HgP2 (Cm), (11-20) surface, 6.7 Å film | HSE06 (remark: doubtful: it includes the strain energy of another functional's geometry) | surface energy σ 0.36 J/m2
tetragonal SnAg8 (001) (I4/mmm), 6.1 Å film | HISS | calculated energy band gap 0.00 eV
trigonal IrNaS2 (P-3m1) | HSE06 | V/N 17.9 Å³/atom
orthorhombic In4IrLa (001) (Pmma), 22.3 Å film | HSE06 | calculated energy band gap 0.00 eV
cubic SnNi2Nb (Fm-3m) | PBEsol | DOS within ~0.2 eV of EF 0.590 states/eV per atom | Fermi velocity averaged over the Fermi surface 3.936 10⁵ m/s
tetragonal GeTe2 (110) (I-42d), 12.4 Å film | BEEF-vdW | CBM depth below vacuum 4.97 eV
tetragonal Co2CaB2N (100) (I4/mmm), 6.9 Å film | r²SCAN+rVV10 | DOS within ~0.2 eV of EF 0.340 states/eV per atom | largest single-site spin moment (m_max) 1.419 μB
monoclinic Ag2PdF5 (C2/c) | r2SCAN (remark: doubtful: it includes the strain energy of another functional's geometry) | ΔHf -1.37 eV/atom
TaNbC2 (I41/amd), (001) surface, 4.4 Å film | HSE06 (remark: doubtful: it includes the strain energy of another functional's geometry) | surface energy σ 1.82 J/m2
rhombohedral NbZr3Se8 (R-3m), freestanding sheet, 1 layer | rev-vdW-DF2 | DOS within ~0.2 eV of EF 0.382 states/eV per atom
rhombohedral YLaAsSb (R3m) | r²SCAN+SOC | DOS within ~0.4 eV of EF 0.122 states/eV per atom
orthorhombic SnSrO3 (Imma), Sn-site Ti (Ti_Sn), 1 in 8 | r²SCAN+D3(BJ)-ATM | calculated widest band gap in the vicinity of the Fermi level 3.136 eV | calculated energy gap between occupied and unoccupied states 3.136 eV; vs measured: SnSrO3 (Pnma): optical gap 3.88 eV (298 K, direct allowed, undoped sample, UV-visible absorption)